DFT results

Q: What does r2SCAN molecular dynamics give for the recoil ejection of HfF from the surface of fluorinated monoclinic HfO<sub>2</sub>(-111) with 18.3 × 10¹⁴ F atoms/cm² (kick 25° from the outward normal at a random open azimuth to the group HfF as a whole, which has 3 Hf-O and 4 Hf-F bonds to the surface and whose Hf lies 1.78 Å below the highest atom, 1.31 nm² cell at 0 K, one trajectory after a recoil of 13.0 eV) (remark: may be off, as the trajectory didn't conserve energy well)?
A: The gain in potential energy (at 18.22 fs) is 1.71 eV, the gain in potential energy (at 35.48 fs) is 3.21 eV, the gain in potential energy (at 53.48 fs) is 4.33 eV, the gain in potential energy (at 74.48 fs) is 5.80 eV, the gain in potential energy (at 101.36 fs) is 6.53 eV and the gain in potential energy (at 140.9 fs) is 6.85 eV.